Simulation summary

| crystal | case | theory | remark | closest approach of the molecule's Cl to any surface Si atom [Å] |
|---|---|---|---|---|
| clean Si0.5Ge0.5(100)-p(2×2) with buckled dimers | GeCl4 adsorbed, 1.22 nm² cell | r²SCAN+rVV10 | one random arrangement of the alloy | 3.25 |